compound, system, theory, remark, quadrupole coupling C_Q of ⁷¹Ga [MHz], field-gradient asymmetry η
Ga2O3 (amorphous), "Ga atom (neighbours O at 1.83, 1.84, 1.88 and 1.91 Å; nearest metal Ga at 3.06 Å; 2.39 Å from the defect) at interstitial H (charge +1; as a hydroxyl; nearest metals Ga at 2.3 Å, Ga at 2.4 Å, Ga at 2.7 Å, Ga at 2.7 Å and Ga at 3.0 Å)", r2SCAN, such values missed their lab check; a learned potential made the glass, 20.4, 0.19